DFT results

compound, case, method, remark, unrelaxed removal energy of neutral SiF3 (all atoms fixed) [eV]
"(111)-oriented Si slab with one Si-H bond per top atom, to which 2.6 HF per nm² is then added", "recoil ejection of SiF3 from the surface, whole SiF3 group kicked along the outward surface normal, 1 Si–Si bond to the surface, group's Si atom 0.65 Å below the topmost atom, 1.15 nm² cell, 0 K", RPBE on r2SCAN geometries, the same calculation in r2SCAN missed its lab check on differences between elements' cohesive energies, 2.88